When the Al3AsNP (11-20) surface (space group P3m1) (film thickness 5.5 Å) is calculated with LDA, the E_vac − E_VBM is 5.42 eV.

We ran PBE+D3 on the (11-20) surface of Hg2PBr (space group R3m) (8.7 Å film) and found that its E_vac − E_VBM is 5.41 eV.

When the (100) surface plane of SiO2 (silicon(IV) oxide) (space group I41/amd) (film thickness 3.5 Å) is calculated with r²SCAN, the E_vac − E_VBM is 8.43 eV. In experiments on SiO2 (amorphous), the ionisation energy is 9.4 eV.

We ran GGA-PBEsol on the (001) surface plane of vanadium gallium sulfide (V4GaS8) (space group F-43m) (film thickness 4.9 Å) and found that its E_vac − E_VBM is 5.15 eV.

When the Pb3S2Se (11-20) surface (space group P-3m1) (film thickness 8.4 Å) is calculated with GGA-PBE, the E_vac − E_VBM is 4.62 eV.

When the B1 rubidium hydride (110) surface (film thickness 12.6 Å) is calculated with TPSS, the E_vac − E_VBM is 3.27 eV.

We ran HSE06@PBE on the Al2AsP (11-20) surface (space group R3m) (film thickness 4.0 Å) and found that its E_vac − E_VBM is 6.29 eV.

We ran r2SCAN+D3(BJ) on a two-dimensional crystal of Ga2SSe (remark: doubtful) and found that its E_vac − E_VBM is 6.15 eV.